At the DFT (r2SCAN) level, Sr5La (space group Amm2, #38) shows a theoretical density of 3.02 g/cm3.

According to DFT (r2SCAN), MgIn4Sn (space group P-6m2) has a theoretical density of 6.53 g/cm3.

According to DFT (r2SCAN), Ba2LaIrO6 (space group R-3) has a theoretical density of 7.41 g/cm3.

According to DFT (r2SCAN), PuNi3-type YIr3 has a theoretical density of 15.7 g/cm3.